We ran r²SCAN on Be2Ge2PBiAs2 (C2, No. 5) and found that its ΔE_f is -0.12 eV per atom.